## C16H17ClN4OS (space group No. 2)
r2SCAN+rVV10 results
S NQCC (absolute value): 32.1 MHz
position of the highest-frequency peak in the sulfur NQR spectrum: 17.9 MHz
EFG Vzz (Cl): 34.4 ×10²¹ V/m²
η of the EFG at Cl: 0.11
Cl NQCC (absolute value): 68.0 MHz
position of the highest-frequency peak in the chlorine NQR spectrum: 34.1 MHz

## CaO4V2 (space group No. 20)
r2SCAN+U results
V NQCC (absolute value): 7.30 MHz
position of the highest-frequency peak in the vanadium NQR spectrum: 1.47 MHz

## Ba2CuPt4Sn3 (space group No. 115)
DFT-r2SCAN results
Cu NQCC (absolute value): 6.39 MHz
position of the highest-frequency peak in the copper NQR spectrum: 3.19 MHz

## MnPt4Sb3Sr2 (space group No. 115)
DFT-r2SCAN results
Mn NQCC (absolute value): 25.6 MHz
position of the highest-frequency peak in the manganese NQR spectrum: 7.69 MHz

## O4SbTa (space group No. 52)
DFT-r2SCAN results
Sb NQCC (absolute value): 443 MHz
position of the highest-frequency peak in the antimony NQR spectrum: 130 MHz

## Hf4AlGe (space group I422)
DFT-r2SCAN results
Al NQCC (absolute value): 11.7 MHz
position of the highest-frequency peak in the aluminum NQR spectrum: 3.52 MHz
EFG Vzz (Ge): 4.78 ×10²¹ V/m²
η of the EFG at Ge: 0.00
Ge NQCC (absolute value): 22.7 MHz
position of the highest-frequency peak in the germanium NQR spectrum: 3.78 MHz

## Co2RhTi5Zr2 (space group No. 127)
DFT-r2SCAN results
Co NQCC (absolute value): 83.0 MHz
position of the highest-frequency peak in the cobalt NQR spectrum: 17.8 MHz
EFG Vzz (Rh): -0.91 ×10²¹ V/m²
η of the EFG at Rh: 0.00

## Ca2Rh4GaAs3 (space group P-4m2)
DFT-r2SCAN results
Ga NQCC (absolute value): 21.6 MHz
position of the highest-frequency peak in the gallium NQR spectrum: 10.8 MHz

## Ti3Nb2MoB4 (space group Amm2)
DFT-r2SCAN results
Mo NQCC (absolute value): 1.70 MHz
position of the highest-frequency peak in the molybdenum NQR spectrum: 0.462 MHz

## LiSr2TaN3F (space group Pbca)
DFT-r2SCAN results
Ta NQCC (absolute value): 1719 MHz
position of the highest-frequency peak in the tantalum NQR spectrum: 362 MHz
EFG Vzz (F): -0.62 ×10²¹ V/m²
η of the EFG at F: 0.52

## La2Pt3Zn4Ga (space group P-4m2)
DFT-r2SCAN results
Ga NQCC (absolute value): 20.2 MHz
position of the highest-frequency peak in the gallium NQR spectrum: 10.1 MHz

## CsVO3 (caesium metavanadate) (space group No. 57)
DFT-r2SCAN results
V NQCC (absolute value): 4.80 MHz
position of the highest-frequency peak in the vanadium NQR spectrum: 0.960 MHz

## Ca3CrN8Ta3 (space group No. 166)
DFT-r2SCAN results
Cr NQCC (absolute value): 3.92 MHz
position of the highest-frequency peak in the chromium NQR spectrum: 1.97 MHz
EFG Vzz (Ta): 17.3 ×10²¹ V/m²
η of the EFG at Ta: 0.54
Ta NQCC (absolute value): 1330 MHz
position of the highest-frequency peak in the tantalum NQR spectrum: 276 MHz

## AgAlCd2Te4 (space group No. 121)
r2SCAN+rVV10 results
Al NQCC (absolute value): 0.256 MHz
position of the highest-frequency peak in the aluminum NQR spectrum: 0.077 MHz
EFG Vzz (Te): 13.4 ×10²¹ V/m²
η of the EFG at Te: 0.90

## As2CaMn2 (space group No. 139)
DFT-r2SCAN results
Mn NQCC (absolute value): 20.9 MHz
position of the highest-frequency peak in the manganese NQR spectrum: 6.27 MHz
EFG Vzz (As): 0.173 ×10²¹ V/m²
η of the EFG at As: 0.00
As NQCC (absolute value): 1.30 MHz
position of the highest-frequency peak in the arsenic NQR spectrum: 0.649 MHz

## Al11LaO19Zn (space group No. 186)
DFT-r2SCAN results
Zn NQCC (absolute value): 3.63 MHz
position of the highest-frequency peak in the zinc NQR spectrum: 1.09 MHz

## Cu3Au3Zn (space group P63/m)
DFT-r2SCAN results
Zn NQCC (absolute value): 2.20 MHz
position of the highest-frequency peak in the zinc NQR spectrum: 0.661 MHz

## CuGd2O14S2Te2 (space group No. 2)
r2SCAN+U results
Cu NQCC (absolute value): 97.8 MHz
position of the highest-frequency peak in the copper NQR spectrum: 49.9 MHz
EFG Vzz (Te): -49.0 ×10²¹ V/m²
η of the EFG at Te: 0.18
EFG Vzz (S): -1.85 ×10²¹ V/m²
η of the EFG at S: 0.97

## ScMnC (space group C2/m)
DFT-r2SCAN results
Mn NQCC (absolute value): 20.8 MHz
position of the highest-frequency peak in the manganese NQR spectrum: 5.55 MHz
EFG Vzz (C): 0.63 ×10²¹ V/m²
η of the EFG at C: 0.52

## BrH2IO2Sr2 (space group No. 8)
DFT-r2SCAN results
Br NQCC (absolute value): 15.4 MHz
position of the highest-frequency peak in the bromine NQR spectrum: 7.82 MHz

## Cu2Mn2Sb4Sr3 (space group No. 164)
r2SCAN+rVV10 results
Cu NQCC (absolute value): 42.3 MHz
position of the highest-frequency peak in the copper NQR spectrum: 21.2 MHz

## Cu4NiS4 (space group No. 121)
DFT-r2SCAN results
S NQCC (absolute value): 7.55 MHz
position of the highest-frequency peak in the sulfur NQR spectrum: 3.79 MHz

## ordered CuIn0.5Al0.5S2 (space group No. 121)
DFT-r2SCAN results
In NQCC (absolute value): 79.2 MHz
position of the highest-frequency peak in the indium NQR spectrum: 13.2 MHz
EFG Vzz (Al): -0.26 ×10²¹ V/m²
η of the EFG at Al: 0.00
Al NQCC (absolute value): 0.928 MHz
position of the highest-frequency peak in the aluminum NQR spectrum: 0.278 MHz

## ClP3Zn2 (space group No. 15)
DFT-r2SCAN results
Cl NQCC (absolute value): 16.7 MHz
position of the highest-frequency peak in the chlorine NQR spectrum: 8.42 MHz